Computed values

SevenNet-0 (machine-learned potential) gives Sr6N2OF3 (C2/m) a softest optical mode frequency at q = 0 (negative if unstable) of 89.96 cm-1.
GGA-PBEsol predicts that Ba₂Bi₂S₅ (No. 12) has a softest optical mode frequency at q = 0 (negative if unstable) of 58.29 cm-1.
GGA-PBEsol gives Ag₄TeSe₅ (No. 87) a softest optical mode frequency at q = 0 (negative if unstable) of 53.59 cm-1.
GGA-PBEsol gives TaTi2O6 (P-31m) a softest optical mode frequency at q = 0 (negative if unstable) of 137.0 cm-1.
PET-MAD-S 1.6 (machine-learned potential) predicts that LaRhAsF (No. 129) has a softest optical mode frequency at q = 0 (negative if unstable) of 80.32 cm-1.
GGA-PBEsol predicts that NiBiO₄ (No. 109) has a softest optical mode frequency at q = 0 (negative if unstable) of -75.37 cm-1.
MACE-MPA-0 (machine-learned potential) gives Sr₅N₂Se₂ (No. 12) a softest optical mode frequency at q = 0 (negative if unstable) of 35.10 cm-1.
SevenNet-l3i5 (machine-learned potential) predicts that Hf₂Ta₂NbC₅ (No. 139) has a softest optical mode frequency at q = 0 (negative if unstable) of 77.88 cm-1.
SevenNet-l3i5 (machine-learned potential) gives Hf₃Co₂NiSi₃ (No. 156) a softest optical mode frequency at q = 0 (negative if unstable) of 63.40 cm-1.
PET-MAD-S 1.6 (machine-learned potential) gives IrAg₂Zn₈ (No. 71) a softest optical mode frequency at q = 0 (negative if unstable) of 33.96 cm-1.
PET-OMat-S (machine-learned potential) predicts that Y₂Ge₅ (No. 59) has a softest optical mode frequency at q = 0 (negative if unstable) of 29.10 cm-1.
GGA-PBEsol gives HgZn2Se2Te (P3m1) a softest optical mode frequency at q = 0 (negative if unstable) of 26.52 cm-1.
GGA-PBEsol gives Pt₄Cu₃Al (No. 12) (remark: doubtful: it relaxed to a cell whose proportions differ from the given one's by over 8%) a softest optical mode frequency at q = 0 (negative if unstable) of 83.66 cm-1.
MACE-MPA-0 (machine-learned potential) gives Ru₂RhCo₃ (No. 156) a softest optical mode frequency at q = 0 (negative if unstable) of 78.09 cm-1.
MACE-MPA-0 (machine-learned potential) gives MgTiAuAg (No. 216) a softest optical mode frequency at q = 0 (negative if unstable) of 79.12 cm-1.
GGA-PBEsol gives TiCo₂NiSi₂ (No. 11) a softest optical mode frequency at q = 0 (negative if unstable) of 116.3 cm-1.